Calculated properties

Formula & Symmetry & Theory & Result \\
\hline
LiSr2SiO4F & P21/m & r2SCAN & first moment of the normalized lithium partial phonon density of states 393 cm^-1; first moment of the normalized strontium partial phonon density of states 133 cm^-1; first moment of the normalized silicon partial phonon density of states 603 cm^-1; first moment of the normalized oxygen partial phonon density of states 439 cm^-1; first moment of the normalized fluorine partial phonon density of states 242 cm^-1 \\
ZnCrO4 & Cmcm & r2SCAN & first moment of the normalized zinc partial phonon density of states 163 cm^-1; first moment of the normalized chromium partial phonon density of states 450 cm^-1; first moment of the normalized oxygen partial phonon density of states 451 cm^-1 \\
La2 O4 & C2/m & r2SCAN & first moment of the normalized lanthanum partial phonon density of states 144 cm^-1; first moment of the normalized oxygen partial phonon density of states 352 cm^-1 \\
K2 O6 P2 Sr1 & C2/m & r2SCAN & first moment of the normalized potassium partial phonon density of states 118 cm^-1; first moment of the normalized strontium partial phonon density of states 149 cm^-1; first moment of the normalized phosphorus partial phonon density of states 601 cm^-1; first moment of the normalized oxygen partial phonon density of states 449 cm^-1 \\
F8 Mg1 O2 V2 & C2/m & r2SCAN+rVV10 & first moment of the normalized magnesium partial phonon density of states 332 cm^-1; first moment of the normalized vanadium partial phonon density of states 397 cm^-1; first moment of the normalized oxygen partial phonon density of states 445 cm^-1; first moment of the normalized fluorine partial phonon density of states 325 cm^-1 \\
BaRhIrO6 & P312 & r2SCAN & first moment of the normalized barium partial phonon density of states 82 cm^-1; first moment of the normalized rhodium partial phonon density of states 256 cm^-1; first moment of the normalized iridium partial phonon density of states 193 cm^-1; first moment of the normalized oxygen partial phonon density of states 436 cm^-1 \\
calcium titanium nitride (Ca4TiN4) & P-1 & r2SCAN & first moment of the normalized calcium partial phonon density of states 218 cm^-1; first moment of the normalized titanium partial phonon density of states 351 cm^-1; first moment of the normalized nitrogen partial phonon density of states 420 cm^-1 \\
Br1 F3 Fr1 Sb1 & P-1 & r2SCAN & first moment of the normalized francium partial phonon density of states 42 cm^-1; first moment of the normalized antimony partial phonon density of states 145 cm^-1; first moment of the normalized bromine partial phonon density of states 71 cm^-1; first moment of the normalized fluorine partial phonon density of states 263 cm^-1 \\
copper bromide (CuBr2) & C2/m & r2SCAN+rVV10 & mean vibrational frequency 124 cm^-1; Debye temperature from the first moment of the phonon density of states 238 K; maximum phonon gap width Δω_max 45 cm^-1; zero-point energy 23.1 meV/atom; constant-volume specific heat capacity at 298 K 0.322 J/(g K) \\
barium scandium oxide (Ba2Sc2O5) & Pnma & r2SCAN & first moment of the normalized barium partial phonon density of states 109 cm^-1; first moment of the normalized scandium partial phonon density of states 290 cm^-1; first moment of the normalized oxygen partial phonon density of states 354 cm^-1 \\
MnGeO3 & C2/c & r2SCAN+U & first moment of the normalized manganese partial phonon density of states 186 cm^-1; first moment of the normalized germanium partial phonon density of states 293 cm^-1; first moment of the normalized oxygen partial phonon density of states 457 cm^-1 \\
As2 Ba1 O8 Pt1 & C2/m & r2SCAN & first moment of the normalized barium partial phonon density of states 84 cm^-1; first moment of the normalized platinum partial phonon density of states 202 cm^-1; first moment of the normalized arsenic partial phonon density of states 325 cm^-1; first moment of the normalized oxygen partial phonon density of states 472 cm^-1 \\
intermetallic Cs3RbK2Bi2 & P3m1 & r2SCAN+rVV10 & first moment of the normalized cesium partial phonon density of states 47 cm^-1; first moment of the normalized rubidium partial phonon density of states 53 cm^-1; first moment of the normalized potassium partial phonon density of states 90 cm^-1; first moment of the normalized bismuth partial phonon density of states 48 cm^-1 \\
barium manganese tantalum oxide (Ba3MnTa2O9) & P-3m1 & r2SCAN+U & first moment of the normalized barium partial phonon density of states 104 cm^-1; first moment of the normalized manganese partial phonon density of states 195 cm^-1; first moment of the normalized tantalum partial phonon density of states 181 cm^-1; first moment of the normalized oxygen partial phonon density of states 391 cm^-1 \\
Cd1 Cu2 Ge1 S2 Se2 & Fmm2 & r2SCAN & first moment of the normalized copper partial phonon density of states 114 cm^-1; first moment of the normalized cadmium partial phonon density of states 96 cm^-1; first moment of the normalized germanium partial phonon density of states 196 cm^-1; first moment of the normalized selenium partial phonon density of states 159 cm^-1; first moment of the normalized sulfur partial phonon density of states 261 cm^-1 \\
B6 In1 Mn1 O18 Sr6 & P-1 & r2SCAN+U & first moment of the normalized strontium partial phonon density of states 138 cm^-1; first moment of the normalized manganese partial phonon density of states 287 cm^-1; first moment of the normalized indium partial phonon density of states 169 cm^-1; first moment of the normalized boron partial phonon density of states 895 cm^-1; first moment of the normalized oxygen partial phonon density of states 470 cm^-1 \\
intermetallic CsGa3 & I-4m2 & r2SCAN & first moment of the normalized cesium partial phonon density of states 70 cm^-1; first moment of the normalized gallium partial phonon density of states 134 cm^-1 \\
barium gallium tantalum oxide (BaGaTaO5) & C2/c & r2SCAN & first moment of the normalized barium partial phonon density of states 112 cm^-1; first moment of the normalized gallium partial phonon density of states 250 cm^-1; first moment of the normalized tantalum partial phonon density of states 179 cm^-1; first moment of the normalized oxygen partial phonon density of states 436 cm^-1 \\
nickel gallium sulfide (NiGa2S4) & P-3m1 & r2SCAN+rVV10 & first moment of the normalized nickel partial phonon density of states 171 cm^-1; first moment of the normalized gallium partial phonon density of states 184 cm^-1; first moment of the normalized sulfur partial phonon density of states 272 cm^-1 \\
mariinskite (BeCr2O4) & - & r2SCAN+U & first moment of the normalized beryllium partial phonon density of states 670 cm^-1; first moment of the normalized chromium partial phonon density of states 324 cm^-1; first moment of the normalized oxygen partial phonon density of states 520 cm^-1 \\
LT-Mg2NiH4 & - & r2SCAN & first moment of the normalized magnesium partial phonon density of states 224 cm^-1; first moment of the normalized nickel partial phonon density of states 197 cm^-1; first moment of the normalized hydrogen partial phonon density of states 1032 cm^-1 \\
palladium chromium oxide (Pd2CrO6) & P-1 & r2SCAN+rVV10 & first moment of the normalized palladium partial phonon density of states 264 cm^-1; first moment of the normalized chromium partial phonon density of states 262 cm^-1; first moment of the normalized oxygen partial phonon density of states 472 cm^-1 \\
Cu2 Ge1 Mn1 S2 Te2 & C2 & r2SCAN & first moment of the normalized copper partial phonon density of states 117 cm^-1; first moment of the normalized manganese partial phonon density of states 151 cm^-1; first moment of the normalized germanium partial phonon density of states 184 cm^-1; first moment of the normalized tellurium partial phonon density of states 114 cm^-1; first moment of the normalized sulfur partial phonon density of states 255 cm^-1 \\
G-phase MnAl12 & - & r2SCAN & first moment of the normalized manganese partial phonon density of states 218 cm^-1; first moment of the normalized aluminum partial phonon density of states 243 cm^-1 \\
CoSbS & Pbca & r2SCAN & first moment of the normalized cobalt partial phonon density of states 237 cm^-1; first moment of the normalized antimony partial phonon density of states 152 cm^-1; first moment of the normalized sulfur partial phonon density of states 303 cm^-1 \\
Ag2 S3 Se1 & Cc & r2SCAN & first moment of the normalized silver partial phonon density of states 64 cm^-1; first moment of the normalized selenium partial phonon density of states 169 cm^-1; first moment of the normalized sulfur partial phonon density of states 222 cm^-1 \\
chalcopyrite TlCuS2 & I-42d & r2SCAN & mean vibrational frequency 168 cm^-1; Debye temperature from the first moment of the phonon density of states 323 K; maximum phonon gap width Δω_max 63 cm^-1; zero-point energy 31.3 meV/atom; constant-volume specific heat capacity at 298 K 0.280 J/(g K) \\
Ba(NO3)Cl & Pnma & r2SCAN & first moment of the normalized barium partial phonon density of states 82 cm^-1; first moment of the normalized nitrogen partial phonon density of states 936 cm^-1; first moment of the normalized chlorine partial phonon density of states 158 cm^-1; first moment of the normalized oxygen partial phonon density of states 464 cm^-1 \\
Br3 P1 Sr3 & I4132 & r2SCAN+rVV10 & first moment of the normalized strontium partial phonon density of states 115 cm^-1; first moment of the normalized phosphorus partial phonon density of states 228 cm^-1; first moment of the normalized bromine partial phonon density of states 89 cm^-1 \\
Be1 Ge1 Sb2 & I-42d & r2SCAN+rVV10 & first moment of the normalized beryllium partial phonon density of states 462 cm^-1; first moment of the normalized germanium partial phonon density of states 183 cm^-1; first moment of the normalized antimony partial phonon density of states 127 cm^-1 \\
GaF3 & R-3c & r2SCAN & first moment of the normalized gallium partial phonon density of states 261 cm^-1; first moment of the normalized fluorine partial phonon density of states 334 cm^-1 \\
tungsten oxide (WO2) & P42/mnm & r2SCAN+U & first moment of the normalized tungsten partial phonon density of states 183 cm^-1; first moment of the normalized oxygen partial phonon density of states 463 cm^-1 \\